Relaxed structures from a DFT study of the gas-phase reaction HfCp2Cl2 + cyclo[OSiH2OSiH2] → Hf(OSiH2OSiH2(cyclo[CHCHCHCHCH]))CpCl2; second reactant: a molecular model of a siloxane ring of two Si, surface modeled: silica

They can include metastable forms and fragments. Learned potentials proposed many of the starting structures.

A free molecule (10 C, 2 Cl, 14 H, 1 Hf, 2 O and 2 Si atoms, singlet), relaxed in ωB97X-D3(BJ):
31
pbc="F F F"
Hf 1.529 -0.263 1.866
C 0.116 1.755 2.137
H -0.914 1.612 2.466
C 0.564 1.751 0.789
H -0.058 1.578 -0.088
C 1.968 1.941 0.796
H 2.617 1.961 -0.079
C 2.39 2.059 2.147
H 3.418 2.185 2.489
C 1.243 1.952 2.975
H 1.237 1.98 4.064
Cl 3.296 -1.092 0.521
Cl 2.018 -1.058 4.037
O -0.042 -1.267 1.354
Si -1.637 -1.35 1.05
H -1.991 -2.694 0.537
H -2.369 -1.05 2.305
O -2.075 -0.21 -0.045
Si -2.676 -0.194 -1.568
H -3.134 1.186 -1.861
H -3.825 -1.131 -1.67
C -1.361 -0.712 -2.82
H -1.866 -0.73 -3.802
C -0.214 0.234 -2.692
H -0.248 1.283 -2.994
C 0.826 -0.414 -2.107
H 1.795 0.016 -1.847
C 0.457 -1.81 -1.883
H 1.104 -2.554 -1.415
C -0.805 -2.013 -2.341
H -1.366 -2.95 -2.321

The reactants' complex (10 C, 2 Cl, 14 H, 1 Hf, 2 O and 2 Si atoms, singlet), relaxed in ωB97X-D3(BJ):
31
pbc="F F F"
Hf -0.128 -0.265 -0.17
C -0.316 -1.43 -2.404
H -0.725 -2.436 -2.466
C -1.052 -0.22 -2.477
H -2.132 -0.122 -2.583
C -0.121 0.855 -2.416
H -0.377 1.913 -2.434
C 1.165 0.312 -2.247
H 2.092 0.87 -2.115
C 1.045 -1.108 -2.231
H 1.863 -1.814 -2.103
C -1.515 -2.34 0.213
H -1.874 -2.926 -0.631
C -2.206 -1.274 0.823
H -3.169 -0.87 0.517
C -1.419 -0.81 1.916
H -1.675 0.022 2.572
C -0.243 -1.581 1.964
H 0.584 -1.453 2.66
C -0.279 -2.51 0.886
H 0.5 -3.232 0.642
Cl -1.882 1.642 -0.034
Cl 2.33 -0.739 0.509
O 1.603 3.286 1.967
Si 2.248 1.791 1.566
H 2.54 1.04 2.797
H 3.368 1.973 0.631
O 0.721 1.469 0.846
Si 0.097 3.009 1.285
H -0.924 3.002 2.344
H -0.121 3.948 0.175
